Simulation summary

freestanding (-111)-oriented monoclinic HfO₂ (P21/c) thin film with a thickness of 6 cation layers, with 2 H2O taken up on each face, doped with 2 N for O and 1 O vacancy per 44 Å² cell, dopants in the outermost cation layer
functional: r2SCAN+rVV10
remark: this method missed its lab check
dopant segregation energy with respect to the film centre (negative if favourable): -2.179 eV per N